First-principles data

Calculations on ordered ZrSe1.5S0.5 in P21 with r²SCAN yield a volumetric mass density of 5.481 g/cm³, a ⟨d_NN⟩ of 2.658 angstrom, a lattice constant a of 6.349 angstrom, a lattice parameter b of 6.658 angstrom, a unit-cell edge length c of 6.548 angstrom and a ∠(a, c) of the conventional cell of 98.87 °.